{"formula": "AB thermal ALD cycle for Co on Co(0001) with A = Co(Me-amd)2 and B = Al(CH₃)₃", "case": "doses: 10 Pa for 2 s then 100 Pa for 10 s, with 5 s purges, Me-amd: N,N'-dimethylacetamidinate", "xc": "a mean-field microkinetic model on r2SCAN+rVV10//rev-vdW-DF2 (worse than guessing on published processes)", "remark": "this model missed its lab check; the model has no sink for the precursor's carbon, so any that stays limits growth; the precursor may be bound too weakly, as this method favours another spin; saturation is unsure, as dense layers rebuild the surface; no growth of Co, with solid C favoured; that may be false, as this functional puts deposition too far uphill", "net Co growth per cycle at 100 °C [atoms/nm²]": 0.00, "net Co growth per cycle at 200 °C [atoms/nm²]": 0.00}
{"formula": "thermal ALD of CoSi2 on Co/Si-terminated CoSi2(110) from Co2(CO)8, then Si3H8", "case": "doses: 10 Pa for 2 s then 100 Pa for 10 s, with 5 s purges", "xc": "a mean-field microkinetic model on r2SCAN+rVV10//rev-vdW-DF2 (worse than guessing on published processes)", "remark": "this model missed its lab check; growth from the precursor alone may be false; the model has no sink for the precursor's carbon, so any that stays limits growth; no growth of CoSi2, with solid C favoured; that may be false, as this functional puts deposition too far uphill", "net Co growth per cycle at 100 °C [atoms/nm²]": 0.020, "net Si growth per cycle at 100 °C [atoms/nm²]": 0.020}